HSE06 on r2SCAN geometries run on amorphous InGaZnO4 with a low mass density of 5.24 g cm⁻³, O atom (bonded to 2 In and 1 Zn; 3.64 Å from the defect) at an O vacancy (charge 0; the missing O was bonded to 1 In and 2 Zn; nearest metals Zn at 1.6 Å, In at 1.8 Å, Zn at 2.1 Å, Zn at 3.8 Å and In at 4.0 Å) (remark: such values missed their lab check; a learned potential made the glass) finished: ¹⁷O quadrupolar coupling constant C_Q = 2.35 MHz